Calculated properties

Formula  Case  Method  Remark  Nuclear quadrupole coupling constant C_Q of ¹⁷O [MHz]
amorphous InGaZnO₄ quenched at 3 K/ps  O atom (bonded to 2 In and 1 Ga; 3.69 Å from the defect) at an O vacancy holding one H (charge +1; as H on metal; the missing O was bonded to 1 Ga and 3 Zn; nearest metals Ga at 1.8 Å, Zn at 1.9 Å, Zn at 2.9 Å, Zn at 3.1 Å and Ga at 3.3 Å)  LAK on r²SCAN geometries  such values missed their lab check; a learned potential made the glass; includes a lasting rearrangement of the glass  5.17